DFT results

| Formula | Space group | Case | Functional | Volume per atom [A^3/atom] |
|---|---|---|---|---|
| BaZrNi₁₀ | P6/mmm, hexagonal | ε_biax = +2% in the (0001) plane | DFT-PBE | 14.3 |
| GaAl₂As₃ | I-4m2, tetragonal | ε_biax = +1% in the (001) plane | DFT-PBE | 23.9 |
| cubic perovskite CsCdF3 | Pm-3m | -2% uniaxial strain along [110] | PET-MAD-S 1.6+D3(BJ) (machine-learned potential) | 17.6 |
| SnSiS4 | P2 | - | DFT-PBE | 25.8 |